With DFT (r2SCAN), we obtain for Y2CuZn4Al3 (#115) an Y 4d PDOS per atom integrated over occupied states of 2.4, a band center ε_4d − E_F of occupied Y states of -2.00 eV, a Cu 3d PDOS per atom integrated over occupied states of 9.7, a band center ε_3d − E_F of occupied Cu states of -2.92 eV, a Zn 3d PDOS per atom integrated over occupied states of 9.9 and a band center ε_3d − E_F of occupied Zn states of -7.59 eV.

Calculations on Tl2AgCo3F12 (#166) with r²SCAN+U yield a Tl 6s PDOS per atom integrated over occupied states of 1.9, an occupied Tl 6s band center relative to the valence band maximum of -2.29 eV, a Tl 6p PDOS per atom integrated over occupied states of 0.4, an occupied Tl 6p band center relative to the valence band maximum of -3.63 eV, an Ag 4d PDOS per atom integrated over occupied states of 9.9 and an occupied Ag 4d band center relative to the valence band maximum of -0.52 eV.

With DFT (r2SCAN), we obtain for Hf2Co (#12) a Hf 5d PDOS per atom integrated over occupied states of 3.1, a band center ε_5d − E_F of occupied Hf states of -2.10 eV, a Co 3d PDOS per atom integrated over occupied states of 7.9 and a band center ε_3d − E_F of occupied Co states of -2.06 eV.

Calculations on Ca2Pt4CuAs3 (#115) with DFT (r2SCAN) yield an As 4p PDOS per atom integrated over occupied states of 3.8 and a band center ε_4p − E_F of occupied As states of -4.67 eV.

With DFT (r2SCAN), we obtain for K3LuIr2O9 (#194) an Ir 5d PDOS per atom integrated over occupied states of 6.1, an occupied Ir 5d band center relative to the valence band maximum of -5.00 eV, an O 2p PDOS per atom integrated over occupied states of 4.9 and an occupied O 2p band center relative to the valence band maximum of -3.06 eV.

Calculations on Y4Ga2Ge5 (#10) with DFT (r2SCAN) yield a Ge 4s PDOS per atom integrated over occupied states of 1.4, a band center ε_4s − E_F of occupied Ge states of -8.66 eV, a Ge 4p PDOS per atom integrated over occupied states of 2.8 and a band center ε_4p − E_F of occupied Ge states of -3.08 eV.

With DFT (r2SCAN), we obtain for Pb2InGeS5 (Cmc21) a Pb 6s PDOS per atom integrated over occupied states of 1.9, a band center ε_6s − E_F of occupied Pb states of -8.62 eV, a Pb 6p PDOS per atom integrated over occupied states of 1.4, an In 5s PDOS per atom integrated over occupied states of 1.0, a band center ε_5s − E_F of occupied In states of -7.25 eV and an In 5p PDOS per atom integrated over occupied states of 1.5.

With r²SCAN+rVV10, we obtain for Y4SnTe2S (#74) a Te 5s PDOS per atom integrated over occupied states of 1.6, a band center ε_5s − E_F of occupied Te states of -12.55 eV, a Te 5p PDOS per atom integrated over occupied states of 4.5, a band center ε_5p − E_F of occupied Te states of -4.19 eV, a S 3p PDOS per atom integrated over occupied states of 4.7 and a band center ε_3p − E_F of occupied S states of -5.25 eV.

Calculations on NbWIrPt (#47) with DFT (r2SCAN) yield a Nb 4d PDOS per atom integrated over occupied states of 4.2, a band center ε_4d − E_F of occupied Nb states of -3.02 eV, a W 5d PDOS per atom integrated over occupied states of 4.9, a band center ε_5d − E_F of occupied W states of -2.86 eV, an Ir 5d PDOS per atom integrated over occupied states of 7.9 and a band center ε_5d − E_F of occupied Ir states of -3.48 eV.

Calculations on La5AgTi2O7S5 (Pnma) with DFT (r2SCAN) yield a Ti 3d PDOS per atom integrated over occupied states of 2.0, an occupied Ti 3d band center relative to the valence band maximum of -4.08 eV, an O 2p PDOS per atom integrated over occupied states of 4.8, an occupied O 2p band center relative to the valence band maximum of -3.44 eV, a S 3p PDOS per atom integrated over occupied states of 4.7 and an occupied S 3p band center relative to the valence band maximum of -1.74 eV.

With DFT (r2SCAN), we obtain for MnPd5Sn3 (#193) a Sn 5p PDOS per atom integrated over occupied states of 2.7 and a band center ε_5p − E_F of occupied Sn states of -3.82 eV.

With r²SCAN+rVV10, we obtain for CsAuP2S7 (#15) a Cs 5p PDOS per atom integrated over occupied states of 6.0, an occupied Cs 5p band center relative to the valence band maximum of -7.11 eV, an Au 5d PDOS per atom integrated over occupied states of 9.1, an occupied Au 5d band center relative to the valence band maximum of -4.16 eV, a P 3p PDOS per atom integrated over occupied states of 2.8 and a S 3p PDOS per atom integrated over occupied states of 4.5.